Relaxed structures from a DFT study of these cases:
- bulk tetragonal (P4mm) BaTiO3; stress-free
- bulk cubic perovskite SrRuO3; stress-free
- bulk rock-salt TiN; stress-free
- a shorted capacitor of tetragonal (P4mm) BaTiO3 (001) on SrO-ended SrRuO3(001) and under TiN(001); 17 cation planes thick, ending in TiO2, cubic perovskite SrRuO3 and rock-salt TiN strained to fit the film, abrupt single-domain model

They can include metastable forms, forms that only their symmetry keeps from distorting, and reference structures, such as a clean host or a free molecule. Many lattices were held, and may come from another functional. Learned potentials proposed many of the starting structures, and made any amorphous part.

A periodic stack of film and electrode (8 Ba, 10 N, 36 O, 3 Ru, 4 Sr and 19 Ti atoms), relaxed in r2SCAN+rVV10 with its third lattice vector free:
80
Lattice="3.9652 0 0 0 3.9652 0 0 1.9826 59.7572" pbc="T T T"
O 1.983 1.983 0.023
Ti 1.983 1.983 1.859
O 0 1.983 2.002
O 1.983 3.965 2.002
Ba 0 3.965 3.957
O 1.983 1.983 4.087
Ti 1.983 1.983 5.921
O 0 1.983 6.067
O 1.983 3.965 6.068
Ba 0 3.965 8.027
O 1.983 1.983 8.16
Ti 1.983 1.983 9.994
O 0 1.983 10.139
O 1.983 3.965 10.139
Ba 0 3.965 12.097
O 1.983 1.983 12.229
Ti 1.983 1.983 14.062
O 0 1.983 14.207
O 1.983 3.965 14.208
Ba 0 3.965 16.163
O 1.983 1.983 16.294
Ti 1.983 1.983 18.127
O 0 1.983 18.273
O 1.983 3.965 18.273
Ba 0 3.965 20.23
O 1.983 1.983 20.362
Ti 1.983 1.983 22.196
O 0 1.983 22.342
O 1.983 3.965 22.343
Ba 0 3.965 24.298
O 1.983 1.983 24.436
Ti 1.983 1.983 26.274
O 0 1.983 26.415
O 1.983 3.965 26.423
Ba 0 3.965 28.358
O 1.983 1.983 28.487
Ti 1.983 1.983 30.342
O 0 1.983 30.464
O 1.983 3.965 30.518
Ti 0 1.983 32.473
N 1.983 1.983 32.499
Ti 1.983 3.965 32.578
N 0 3.965 32.695
Ti 1.983 1.983 34.645
N 1.983 3.965 34.727
N 0 1.983 34.785
Ti 0 3.965 34.79
Ti 1.983 3.965 36.822
N 1.983 1.983 36.929
N 0 3.965 36.936
Ti 0 1.983 37.036
N 1.983 3.965 39.041
N 0 1.983 39.127
Ti 0 3.965 39.072
Ti 1.983 1.983 39.156
Ti 0 1.983 41.094
N 1.983 1.983 41.359
N 0 3.965 41.39
Ti 1.983 3.965 41.957
O 1.983 3.965 43.745
Sr 0 1.983 44.373
O 1.983 1.983 45.838
O 0 3.965 45.838
Ru 1.983 3.965 45.949
O 1.983 3.965 47.889
Sr 0 1.983 48.034
O 1.983 1.983 49.853
O 0 3.965 49.854
Ru 1.983 3.965 49.87
Sr 0 1.983 51.815
O 1.983 3.965 51.817
O 1.983 1.983 53.833
O 0 3.965 53.833
Ru 1.983 3.965 53.77
Sr 0 1.983 55.643
O 1.983 3.965 55.774
Ti 1.983 3.965 57.582
O 1.983 1.983 57.688
O 0 3.965 57.688
Ba 0 1.983 59.643

A periodic stack of film and electrode (8 Ba, 10 N, 36 O, 3 Ru, 4 Sr and 19 Ti atoms), relaxed in r2SCAN+rVV10 with its third lattice vector free:
80
Lattice="3.9652 0 0 0 3.9652 0 0 1.9826 59.7146" pbc="T T T"
O 0 1.983 1.919
O 1.983 3.965 1.912
Ti 1.983 1.983 2.054
O 1.983 1.983 3.894
Ba 0 3.965 4.023
O 0 1.983 5.973
O 1.983 3.965 5.971
Ti 1.983 1.983 6.112
O 1.983 1.983 7.949
Ba 0 3.965 8.076
O 0 1.983 10.032
O 1.983 3.965 10.032
Ti 1.983 1.983 10.173
O 1.983 1.983 12.01
Ba 0 3.965 12.135
O 0 1.983 14.091
O 1.983 3.965 14.091
Ti 1.983 1.983 14.233
O 1.983 1.983 16.069
Ba 0 3.965 16.194
O 0 1.983 18.149
O 1.983 3.965 18.148
Ti 1.983 1.983 18.289
O 1.983 1.983 20.125
Ba 0 3.965 20.252
O 0 1.983 22.208
O 1.983 3.965 22.208
Ti 1.983 1.983 22.349
O 1.983 1.983 24.186
Ba 0 3.965 24.313
O 0 1.983 26.268
O 1.983 3.965 26.267
Ti 1.983 1.983 26.408
O 1.983 1.983 28.246
Ba 0 3.965 28.377
O 0 1.983 30.333
O 1.983 3.965 30.332
Ti 1.983 1.983 30.434
O 1.983 1.983 32.244
Sr 0 3.965 32.372
O 0 1.983 34.187
Ru 1.983 1.983 34.245
O 1.983 3.965 34.185
O 1.983 1.983 36.201
Sr 0 3.965 36.201
Ru 1.983 1.983 38.149
O 0 1.983 38.166
O 1.983 3.965 38.166
Sr 0 3.965 39.985
O 1.983 1.983 40.132
Ru 1.983 1.983 42.072
O 0 1.983 42.187
O 1.983 3.965 42.188
Sr 0 3.965 43.654
O 1.983 1.983 44.285
Ti 1.983 1.983 46.074
N 0 1.983 46.647
N 1.983 3.965 46.679
Ti 0 3.965 46.946
N 0 3.965 48.917
Ti 1.983 3.965 48.883
Ti 0 1.983 48.985
N 1.983 1.983 49.01
Ti 0 3.965 51.015
N 0 1.983 51.119
N 1.983 3.965 51.12
Ti 1.983 1.983 51.232
Ti 0 1.983 53.268
N 1.983 1.983 53.33
N 0 3.965 53.269
Ti 1.983 3.965 53.423
N 0 1.983 55.366
Ti 1.983 1.983 55.484
Ti 0 3.965 55.593
N 1.983 3.965 55.563
O 1.983 1.983 57.545
O 0 3.965 57.6
Ti 1.983 3.965 57.716
O 1.983 3.965 59.575
Ba 0 1.983 59.693
